First-principles data

NbPt3 in Pm-3m, -0.5% biaxial strain in the (001) plane | BEEF-vdW | electronic DOS in a window of about ±0.2 eV centered on the Fermi energy 1.443 states/eV per atom | Fermi velocity averaged over the Fermi surface 2.250 10⁵ m/s | energy difference ΔE with respect to the unstrained lattice 0.754 meV atom⁻¹ | mean in-plane normal stress in the tension-positive convention -1.473 GPa
AgGaTi in Amm2, no. 38 | r2SCAN meta-GGA | calculated density 7.646 g/cm³ | average distance from each atom to its closest neighbor 2.666 Å | a-axis length 2.906 Å | b-axis length 4.412 Å | c-axis lattice parameter 7.639 Å | ⟨dNN⟩ (Ti site, 14-fold coordination) 2.928 Å
K₄O₃Pd₂S₃ in Cm, no. 8 | evGW0@r²SCAN | calculated band gap 1.64 eV
Pd2CuAl3 in P4/mmm | HSE06 hybrid DFT | K0 150 GPa
C₄HfNbSi₂ in P3m1, no. 156 | GGA-PBEsol | lowest optical phonon frequency at Γ (imaginary shown as negative) 49.65 1/cm
Al₂BiLaO₆ in R3, no. 146, +3% biaxial strain parallel to (0001) | r2SCAN meta-GGA (remark: without LO-TO splitting) | highest phonon wavenumber at q = 0 (without LO–TO splitting) 698 1/cm
AlGa₃N₂P₂ in Cmm2, no. 35 | HSE06 hybrid DFT | calculated band gap 0.35 eV
NaCl-type magnesium telluride | r2SCAN meta-GGA | a-axis length 5.949 Å | calculated density 4.792 g/cm³ | average distance from each atom to its closest neighbor 2.975 Å | mean interatomic distance between tellurium and its 6 nearest neighbouring atoms 2.975 Å [measured: MgTe (wurtzite, P63mc): density = 3.85 g/cm³]